Crystal	Space group	System	Theory	Remark	Result	experiment
In3TeSeS	-	ultrathin sheet	DFT (r2SCAN)	-	EA 4.17 eV	-
tetragonal PbCdSe2	I4/mcm	-	DFT (r2SCAN)	-	mean atomic volume 25.4 Å³ per atom	-
trigonal ordered In0.5Ga0.5Sb	P3m1	-4.5% uniaxial strain along [0001]	DFT (PBEsol)	-	mean atomic volume 30.8 Å³ per atom	-
GaAlNP	Pmm2	+1.5% uniaxial strain along [100]	DFT (PBEsol)	-	distance from aluminum to the furthest atom in its first coordination sphere 1.972 Å; mean transverse normal strain -0.452 %	-
MnFe2Co	Pmmm	-	MEAM (force field)	-	mean atomic volume 11.8 Å³ per atom	-
rhombohedral Bi2SeTe2	R-3m	-	r²SCAN+rVV10	-	theoretical smallest valence-to-conduction band gap at the same k-point 0.245 eV	band gap 0.3 eV (n-type)
tungsten(IV) selenide	-	ultrathin sheet	DFT (PBEsol)	doubtful	m_e* 0.58 mₑ	-
Ni2PI	P3m1	-	MACE-MPA-0 (machine-learned potential)	doubtful: it relaxed to a cell whose proportions differ from the given one's by over 8%; without LO-TO splitting	highest phonon wavenumber at q = 0 (without LO–TO splitting) 302 cm⁻¹	-